Task: estimate the DFT (r2SCAN) result for the AlEr2Ir2(001) surface in Immm (remark: on (001), C next to Er, H to Er and Ir).
Answer: CH4 dissociation barrier relative to the adsorbed molecule at the r2SCAN level 1.03 eV, activation barrier Ea for dissociative adsorption of CH4(g) calculated with the r2SCAN functional 0.905 eV, r2SCAN dissociative adsorption energy of CH4 (adjacent fragments) 0.05 eV and r2SCAN TS energy for CH4 dissociation relative to the gas-phase molecule and clean surface 0.91 eV

Q: What does DFT (r2SCAN) give for the GaHgLa(10-12) surface in P63mc (remark: on the Ga side of (10−12), C next to La, H to Ga and La)?
A: The CH4 dissociation barrier relative to the adsorbed molecule at the r2SCAN level is 1.20 eV, the activation barrier Ea for dissociative adsorption of CH4(g) calculated with the r2SCAN functional is 0.972 eV and the r2SCAN TS energy for CH4 dissociation relative to the gas-phase molecule and clean surface is 0.97 eV.

Task: estimate the DFT (r2SCAN) result for the Co3Li4Nb2O16Ti3(010) surface in Cm (remark: on the second side of (010), C next to Co, H to Co and O).
Answer: CH4 dissociation barrier relative to the adsorbed molecule at the r2SCAN level 1.30 eV, activation barrier Ea for dissociative adsorption of CH4(g) calculated with the r2SCAN functional 1.085 eV and r2SCAN TS energy for CH4 dissociation relative to the gas-phase molecule and clean surface 1.08 eV

Q: What does DFT (r2SCAN) give for the Chevrel-phase Mo6S8Yb(11-20) surface (remark: on (11−20), C next to Mo, H to Mo and S)?
A: The CH4 dissociation barrier relative to the adsorbed molecule at the r2SCAN level is 1.48 eV, the activation barrier Ea for dissociative adsorption of CH4(g) calculated with the r2SCAN functional is 1.231 eV and the r2SCAN TS energy for CH4 dissociation relative to the gas-phase molecule and clean surface is 1.23 eV.